Calculated properties

optB88-vdW//rev-vdW-DF2 gives C2H5* + O* → C2H4* + OH* on Mo(111) (remark: the same calculation in rev-vdW-DF2 missed its lab check) a reaction barrier referenced to the separately adsorbed reactants of 1.01 eV. rev-vdW-DF2 gives the elementary step cyclo[C(C(CH)(CH3))CHCHC(CH3)(O)CHCH]* + O* -> cyclo[C(C(CH)(CH3))CCHC(CH3)(O)CHCH]* + OH* on the Ru(10-11) surface (remark: this method missed its lab check) a reaction barrier referenced to the separately adsorbed reactants of 1.51 eV.